r²SCAN predicts that CaPdN (space group P42/mmc) has a room-temperature resistivity of 6.3 micro-ohm cm.

r²SCAN gives As4MoTaW2 (space group Amm2) (with the lattice vectors of TaW2MoP4) a room-temperature resistivity of 19.5 micro-ohm cm.

Measurements on Si2Ta (CrSi2 type, P6222) find a resistivity of 38 μΩ cm. r²SCAN predicts that Si2Ta (space group Cmcm) has a room-temperature resistivity of 32.6 micro-ohm cm.

GGA-PBEsol predicts that LaCaNiCu (space group Amm2) has a room-temperature resistivity of 39.0 micro-ohm cm.

In experiments on unstrained CoO2Pd (delafossite, R-3m), the resistivity is 2 μΩ cm (in the basal plane, 298 K). GGA-PBEsol predicts that CoO2Pd delafossite (applied [11-20]–[1-100] shear of +3.6%) has a room-temperature resistivity of 4.5 micro-ohm cm.

r²SCAN gives Hf2MoP5Ta2 (space group P-6m2) a room-temperature resistivity of 87.5 micro-ohm cm.

r²SCAN predicts that Al8HfY3 (space group P3m1) has a room-temperature resistivity of 28.3 micro-ohm cm.

GGA-PBEsol predicts that GeIrMgRu (space group F-43m) has a room-temperature resistivity of 4.7 micro-ohm cm.

r²SCAN predicts that Ir5Ru (space group P4/mmm) has a room-temperature resistivity of 6.3 micro-ohm cm.

GGA-PBEsol gives In2Zn (space group I4/mcm) a room-temperature resistivity of 9.8 micro-ohm cm.

r²SCAN gives CuNbZn (space group P-6m2) a room-temperature resistivity of 41.8 micro-ohm cm.

GGA-PBEsol predicts that N3Ti2V2 (space group C2/m) has a room-temperature resistivity of 42.9 micro-ohm cm.